* H_i in a-InGaZnO4 (quench rate 270 K/ps), N = 168 atoms, sample 2: HSE06 + transition-state theory with r2SCAN prefactors (remark: a learned potential made the glass; the activation energy is too high, to judge by measurements) log D (base 10, D in cm²/s) for the +1 charge state at 100 °C -21.7, log D (base 10, D in cm²/s) for the +1 charge state at 200 °C -17.3, log D (base 10, D in cm²/s) for the +1 charge state at 300 °C -14.5, log D (base 10, D in cm²/s) for the +1 charge state at 400 °C -12.5
* H_i in a-Ga-Zn-O (Ga:Zn = 2:1), N = 168 atoms, sample 4: r2SCAN + transition-state theory (remark: a learned potential made the glass; the activation energy is too high, to judge by measurements) log D (base 10, D in cm²/s) for the +1 charge state at 100 °C -18.9, log D (base 10, D in cm²/s) for the +1 charge state at 200 °C -15.0, log D (base 10, D in cm²/s) for the +1 charge state at 300 °C -12.5, log D (base 10, D in cm²/s) for the +1 charge state at 400 °C -10.7
* O-vacancy defect in an a-In-Ga-O film composition of In:Ga = 3:1 (atomic), N = 180 atoms, sample 6: HSE06 (relaxed in HSE06) + transition-state theory with r2SCAN prefactors (remark: a learned potential made the glass; not checked against measurements; corrected for the glass's own relaxation) common logarithm of the defect's effective diffusion coefficient in cm² s⁻¹, 300 °C, E_F = E_C, trapping at charge 0 included -11.8
* interstitial H in amorphous Ga-Zn oxide (Ga:Zn = 1:1), 162-atom sample no. 5: DD-PBE0 + transition-state theory with r2SCAN prefactors (remark: a learned potential made the glass; the activation energy is too high, to judge by measurements) common logarithm of the defect's effective diffusion coefficient in cm² s⁻¹, 100 °C, E_F = E_C, trapping at charge -1 included -26.8, common logarithm of the defect's effective diffusion coefficient in cm² s⁻¹, 200 °C, E_F = E_C, trapping at charge -1 included -21.2, common logarithm of the defect's effective diffusion coefficient in cm² s⁻¹, 300 °C, E_F = E_C, trapping at charge -1 included -17.6, common logarithm of the defect's effective diffusion coefficient in cm² s⁻¹, 400 °C, E_F = E_C, trapping at charge -1 included -15.0
* H interstitial in 1:4:1 (In:Ga:Zn) amorphous In-Ga-Zn oxide, N = 174 atoms, sample 8: r2SCAN + transition-state theory (remark: a learned potential made the glass; the activation energy is too high, to judge by measurements) common logarithm of the defect's effective diffusion coefficient in cm² s⁻¹, 100 °C, E_F = E_C, trapping at charge -1 included -19.7, common logarithm of the defect's effective diffusion coefficient in cm² s⁻¹, 200 °C, E_F = E_C, trapping at charge -1 included -15.6, common logarithm of the defect's effective diffusion coefficient in cm² s⁻¹, 300 °C, E_F = E_C, trapping at charge -1 included -12.9, common logarithm of the defect's effective diffusion coefficient in cm² s⁻¹, 400 °C, E_F = E_C, trapping at charge -1 included -11.0
* vacant O site in amorphous In–Ga–Zn oxide (In:Ga:Zn = 1:3:2), N = 168 atoms, sample 2: HSE06 + transition-state theory with r2SCAN prefactors (remark: a learned potential made the glass; not checked against measurements) log D (base 10, D in cm²/s) for the +2 charge state at 100 °C -27.3, log D (base 10, D in cm²/s) for the +2 charge state at 200 °C -21.7, log D (base 10, D in cm²/s) for the +2 charge state at 300 °C -18.0, log D (base 10, D in cm²/s) for the +2 charge state at 400 °C -15.5
* vacant O site in amorphous In–Ga–Zn oxide (In:Ga:Zn = 2:3:1), N = 174 atoms, sample 7: r2SCAN + transition-state theory (remark: a learned potential made the glass; not checked against measurements; a lower path may be missing) common logarithm of the defect's effective diffusion coefficient in cm² s⁻¹, 100 °C, E_F = E_C, trapping at charge 0 included -21.0, common logarithm of the defect's effective diffusion coefficient in cm² s⁻¹, 200 °C, E_F = E_C, trapping at charge 0 included -16.8, common logarithm of the defect's effective diffusion coefficient in cm² s⁻¹, 300 °C, E_F = E_C, trapping at charge 0 included -14.1, common logarithm of the defect's effective diffusion coefficient in cm² s⁻¹, 400 °C, E_F = E_C, trapping at charge 0 included -12.2
* O-vacancy defect in an a-In-Ga-O film composition of In:Ga = 1:2 (atomic), N = 180 atoms, sample 7: r2SCAN + transition-state theory (remark: a learned potential made the glass; not checked against measurements) common logarithm of the defect's effective diffusion coefficient in cm² s⁻¹, 100 °C, E_F = E_C, trapping at charge 0 included -25.1, common logarithm of the defect's effective diffusion coefficient in cm² s⁻¹, 200 °C, E_F = E_C, trapping at charge 0 included -20.1, common logarithm of the defect's effective diffusion coefficient in cm² s⁻¹, 300 °C, E_F = E_C, trapping at charge 0 included -16.9, common logarithm of the defect's effective diffusion coefficient in cm² s⁻¹, 400 °C, E_F = E_C, trapping at charge 0 included -14.6
* O-vacancy defect in an a-In-Ga-O film composition of In:Ga = 1:5 (atomic), N = 180 atoms, sample 1: HISS + transition-state theory with r2SCAN prefactors (remark: a learned potential made the glass; not checked against measurements) log D (base 10, D in cm²/s) for the +2 charge state at 100 °C -25.1, log D (base 10, D in cm²/s) for the +2 charge state at 200 °C -20.1, log D (base 10, D in cm²/s) for the +2 charge state at 300 °C -16.8, log D (base 10, D in cm²/s) for the +2 charge state at 400 °C -14.5
* vacant O site in amorphous In–Ga–Zn oxide (In:Ga:Zn = 5:1:3), N = 168 atoms, sample 5: r2SCAN + transition-state theory (remark: a learned potential made the glass; not checked against measurements) log D (base 10, D in cm²/s) for the +2 charge state at 100 °C -20.2, log D (base 10, D in cm²/s) for the +2 charge state at 200 °C -16.2, log D (base 10, D in cm²/s) for the +2 charge state at 300 °C -13.6, log D (base 10, D in cm²/s) for the +2 charge state at 400 °C -11.8
* vacant O site in amorphous In–Ga–Zn oxide (In:Ga:Zn = 1:1:4), N = 156 atoms, sample 2: HSE06 + transition-state theory with r2SCAN prefactors (remark: a learned potential made the glass; not checked against measurements; corrected for the glass's own relaxation) common logarithm of the defect's effective diffusion coefficient in cm² s⁻¹, 400 °C, E_F = E_C, trapping at charge 0 included -10.6
* V_O in a-In2O3, N = 180 atoms, sample 7: r2SCAN + transition-state theory (remark: a learned potential made the glass; not checked against measurements; corrected for the glass's own relaxation) log D (base 10, D in cm²/s) for the +2 charge state at 100 °C -20.6, log D (base 10, D in cm²/s) for the +2 charge state at 200 °C -16.1, log D (base 10, D in cm²/s) for the +2 charge state at 300 °C -13.2, log D (base 10, D in cm²/s) for the +2 charge state at 400 °C -11.1
* vacant O site in amorphous In–Ga–Zn oxide (In:Ga:Zn = 1:1:2), N = 162 atoms, sample 7: HISS + transition-state theory with r2SCAN prefactors (remark: a learned potential made the glass; not checked against measurements; corrected for the glass's own relaxation) log D (base 10, D in cm²/s) for the +2 charge state at 100 °C -20.4, log D (base 10, D in cm²/s) for the +2 charge state at 200 °C -16.2, log D (base 10, D in cm²/s) for the +2 charge state at 300 °C -13.6, log D (base 10, D in cm²/s) for the +2 charge state at 400 °C -11.7
* vacant O site in amorphous In–Ga–Zn oxide (In:Ga:Zn = 1:3:6), N = 154 atoms, sample 3: HSE06 (relaxed in HSE06) + transition-state theory with r2SCAN prefactors (remark: a learned potential made the glass; not checked against measurements) common logarithm of the defect's effective diffusion coefficient in cm² s⁻¹, 100 °C, E_F = E_C, trapping at charge 0 included -24.6, common logarithm of the defect's effective diffusion coefficient in cm² s⁻¹, 200 °C, E_F = E_C, trapping at charge 0 included -19.2, common logarithm of the defect's effective diffusion coefficient in cm² s⁻¹, 300 °C, E_F = E_C, trapping at charge 0 included -15.7, common logarithm of the defect's effective diffusion coefficient in cm² s⁻¹, 400 °C, E_F = E_C, trapping at charge 0 included -13.3
* an O vacancy in amorphous In-Ga-Zn oxide (In:Ga:Zn = 10:1:1), 177-atom sample no. 3: HISS + transition-state theory with r2SCAN prefactors (remark: a learned potential made the glass; not checked against measurements; the highest saddle's energy is only estimated; corrected for the glass's own relaxation) log D (base 10, D in cm²/s) for the +2 charge state at 100 °C -21.3, log D (base 10, D in cm²/s) for the +2 charge state at 200 °C -17.1, log D (base 10, D in cm²/s) for the +2 charge state at 300 °C -14.3, log D (base 10, D in cm²/s) for the +2 charge state at 400 °C -12.4
* O-vacancy defect in an a-Ga-Zn-O film composition of Ga:Zn = 1:5 (atomic), N = 150 atoms, sample 3: HSE06 + transition-state theory with r2SCAN prefactors (remark: a learned potential made the glass; not checked against measurements) log D (base 10, D in cm²/s) for the +2 charge state at 100 °C -26.0, log D (base 10, D in cm²/s) for the +2 charge state at 200 °C -20.9, log D (base 10, D in cm²/s) for the +2 charge state at 300 °C -17.6, log D (base 10, D in cm²/s) for the +2 charge state at 400 °C -15.3